First-principles data

| formula | space group | functional | result |
|---|---|---|---|
| C$_{22}$H$_{19}$NOSe | P1, triclinic | r2SCAN+rVV10 | mean Bader basin volume (C) 10.8 Å³; mean Bader basin volume (H) 6.6 Å³; mean Bader basin volume (O) 15.8 Å³; mean Bader basin volume (N) 10.9 Å³; mean Bader basin volume (Se) 36.8 Å³ |
| NaP$_{15}$ | P$\bar{1}$, triclinic | r2SCAN+rVV10 | mean Bader basin volume (Na) 10.4 Å³; mean Bader basin volume (P) 22.2 Å³ |
| Sr$_{5}$Ti$_{2}$N$_{6}$ | P$\bar{1}$, triclinic | r2SCAN | mean Bader basin volume (Sr) 18.7 Å³; mean Bader basin volume (Ti) 8.8 Å³; mean Bader basin volume (N) 19.4 Å³ |
| NiCuBi | P4/nmm, tetragonal | r2SCAN | mean Bader basin volume (Ni) 12.2 Å³; mean Bader basin volume (Cu) 13.6 Å³; mean Bader basin volume (Bi) 24.3 Å³ |
| C$_{2}$H$_{2}$O$_{4}$·2H$_{2}$O | P2$_{1}$/c, monoclinic | r2SCAN+rVV10 | mean Bader basin volume (C) 4.3 Å³; mean Bader basin volume (H) 1.5 Å³; mean Bader basin volume (O) 16.1 Å³ |
| Fr2AgInCl6 | #225 | r2SCAN+rVV10 | mean Bader basin volume (Fr) 39.9 Å³; mean Bader basin volume (Ag) 18.6 Å³; mean Bader basin volume (In) 13.6 Å³; mean Bader basin volume (Cl) 29.3 Å³ |
| YPt8Sb2 | C2/m | r2SCAN | mean Bader basin volume (Y) 15.1 Å³; mean Bader basin volume (Pt) 19.2 Å³; mean Bader basin volume (Sb) 16.5 Å³ |
| TaV(PO$_{4}$)$_{3}$ | R3c, rhombohedral | r2SCAN+U | mean Bader basin volume (Ta) 8.8 Å³; mean Bader basin volume (V) 6.7 Å³; mean Bader basin volume (P) 2.8 Å³; mean Bader basin volume (O) 16.1 Å³ |
| Sc$_{7}$Sb | Fm$\bar{3}$m, cubic | r2SCAN | mean Bader basin volume (Sc) 19.8 Å³; mean Bader basin volume (Sb) 41.5 Å³ |
| Sr$_{2}$SiO$_{3}$Cl$_{2}$ | I4/m, tetragonal | r2SCAN | mean Bader basin volume (Sr) 17.6 Å³; mean Bader basin volume (Si) 2.8 Å³; mean Bader basin volume (O) 16.0 Å³; mean Bader basin volume (Cl) 31.4 Å³ |
| Mg$_{3}$Zn$_{5}$Ga$_{2}$ | C2/c, monoclinic | r2SCAN | mean Bader basin volume (Mg) 7.5 Å³; mean Bader basin volume (Zn) 21.1 Å³; mean Bader basin volume (Ga) 22.1 Å³ |
| MoMnGa | I4mm, tetragonal | r2SCAN | mean Bader basin volume (Mo) 16.6 Å³; mean Bader basin volume (Mn) 12.1 Å³; mean Bader basin volume (Ga) 14.4 Å³ |
| Pd$_{2}$InTe | P2$_{1}$/c, monoclinic | r2SCAN | mean Bader basin volume (Pd) 19.6 Å³; mean Bader basin volume (In) 18.6 Å³; mean Bader basin volume (Te) 26.2 Å³ |
| ZnScGaO$_{4}$ | Imma, orthorhombic | r2SCAN | mean Bader basin volume (Zn) 11.1 Å³; mean Bader basin volume (Sc) 8.0 Å³; mean Bader basin volume (Ga) 7.1 Å³; mean Bader basin volume (O) 12.9 Å³ |
| CaLaCuSi$_{3}$ | Fmmm, orthorhombic | r2SCAN | mean Bader basin volume (Ca) 14.2 Å³; mean Bader basin volume (La) 22.6 Å³; mean Bader basin volume (Cu) 18.4 Å³; mean Bader basin volume (Si) 23.5 Å³ |
| actinium oxyfluoride | R$\bar{3}$m, rhombohedral | r2SCAN | mean Bader basin volume (Ac) 21.8 Å³; mean Bader basin volume (O) 16.6 Å³; mean Bader basin volume (F) 14.8 Å³ |
| LiScGe | P-62m | r2SCAN | mean Bader basin volume (Li) 3.4 Å³; mean Bader basin volume (Sc) 12.7 Å³; mean Bader basin volume (Ge) 36.2 Å³ |
| Hf$_{2}$Pd$_{2}$GaBi | I$\bar{4}$2d, tetragonal | r2SCAN | mean Bader basin volume (Hf) 15.6 Å³; mean Bader basin volume (Pd) 23.1 Å³; mean Bader basin volume (Ga) 19.2 Å³; mean Bader basin volume (Bi) 27.9 Å³ |
| Ti$_{4}$RhBi$_{2}$ | I4/mcm, tetragonal | r2SCAN | mean Bader basin volume (Ti) 12.7 Å³; mean Bader basin volume (Rh) 21.7 Å³; mean Bader basin volume (Bi) 34.9 Å³ |
| Tl$_{5}$InCl$_{6}$ | C2/m, monoclinic | r2SCAN+rVV10 | mean Bader basin volume (Tl) 32.0 Å³; mean Bader basin volume (In) 30.9 Å³; mean Bader basin volume (Cl) 32.4 Å³ |
| Cs$_{2}$BaIn$_{2}$I$_{6}$ | C2/m, monoclinic | r2SCAN+rVV10 | mean Bader basin volume (Cs) 42.7 Å³; mean Bader basin volume (Ba) 29.5 Å³; mean Bader basin volume (In) 36.0 Å³; mean Bader basin volume (I) 59.2 Å³ |
| LaSc2Ag | P4mm | r2SCAN | mean Bader basin volume (La) 30.2 Å³; mean Bader basin volume (Sc) 20.8 Å³; mean Bader basin volume (Ag) 29.7 Å³ |
| Ir$_{2}$SnGe | P2$_{1}$/c, monoclinic | r2SCAN | mean Bader basin volume (Ir) 19.7 Å³; mean Bader basin volume (Sn) 16.8 Å³; mean Bader basin volume (Ge) 12.6 Å³ |
| C$_{13}$H$_{8}$BrN$_{3}$O | P$\bar{1}$, triclinic | r2SCAN+rVV10 | mean Bader basin volume (C) 10.1 Å³; mean Bader basin volume (H) 5.4 Å³; mean Bader basin volume (O) 17.5 Å³; mean Bader basin volume (N) 15.3 Å³; mean Bader basin volume (Br) 33.2 Å³ |
| ZnC4N4H2S6 | Pbcn | r2SCAN+rVV10 | mean Bader basin volume (Zn) 13.3 Å³; mean Bader basin volume (C) 9.0 Å³; mean Bader basin volume (N) 13.4 Å³; mean Bader basin volume (H) 2.8 Å³; mean Bader basin volume (S) 27.8 Å³ |
| Ba$_{2}$Pd | Pnnm, orthorhombic | r2SCAN | mean Bader basin volume (Ba) 43.2 Å³; mean Bader basin volume (Pd) 48.5 Å³ |
| CeCoOs | Imma, orthorhombic | r2SCAN | mean Bader basin volume (Ce) 17.9 Å³; mean Bader basin volume (Co) 13.4 Å³; mean Bader basin volume (Os) 19.4 Å³ |
| ScIr$_{2}$Si$_{2}$ | I4/mmm, tetragonal | r2SCAN | mean Bader basin volume (Sc) 11.2 Å³; mean Bader basin volume (Ir) 21.9 Å³; mean Bader basin volume (Si) 11.5 Å³ |
| Sc3Hf2NbN6 | C2/m | r2SCAN | mean Bader basin volume (Sc) 8.7 Å³; mean Bader basin volume (Hf) 10.6 Å³; mean Bader basin volume (Nb) 11.9 Å³; mean Bader basin volume (N) 12.7 Å³ |
| Ca$_{6}$MgZn$_{2}$ | Immm, orthorhombic | r2SCAN | mean Bader basin volume (Ca) 20.9 Å³; mean Bader basin volume (Mg) 67.1 Å³; mean Bader basin volume (Zn) 51.8 Å³ |
| La$_{2}$Pt$_{2}$O$_{5}$ | P4$_{2}$/m, tetragonal | r2SCAN | mean Bader basin volume (La) 17.4 Å³; mean Bader basin volume (Pt) 17.9 Å³; mean Bader basin volume (O) 11.4 Å³ |
| SrCoNiSi2 | I-4m2 | r2SCAN | mean Bader basin volume (Sr) 17.1 Å³; mean Bader basin volume (Co) 14.9 Å³; mean Bader basin volume (Ni) 15.0 Å³; mean Bader basin volume (Si) 18.3 Å³ |